Simulation summary

Formula, Space group, observed, Theory, Remark, net magnetization [μB per atom]
o-YMO, -, "YMnO3 (hexagonal, P63cm): saturation moment per atom = 0.04 μB (in a saturating field, average per Mn over oxygen-deficient strained film on Al2O3 with coexisting ferromagnetic and antiferromagnetic regions, SQUID magnetometry)", r2SCAN+U+rVV10, -, 0.80
Li3LuO3, P21/c, -, HSEsol, -, 0.00
EuAu6Si3, Cmmm, -, DFT (r2SCAN), -, 0.00
Cs2TiSiO5, C2, -, DFT (r2SCAN), -, 0.00
CeNiAl4, Cmcm, -, DFT (r2SCAN), -, 0.00
molybdenum trifluoride, P-62c, -, DFT (r2SCAN), -, 0.00
KPbNbTcO6, F-43m, -, hybrid DFT (HSE06), -, 0.00
Ta7Fe4Si2C7, I4mm, -, DFT (r2SCAN), the magnetic order is undecided, 0.00
InIBr, C2/c, -, r2SCAN+rVV10, -, 0.00
Fe4Co5Ga, P63/mmc, -, DFT (r2SCAN), -, 2.00
KSnAs, P63mc, -, HSEsol, -, 0.00
strontium sulfate, Pmn21, -, r2SCAN+rVV10, -, 0.00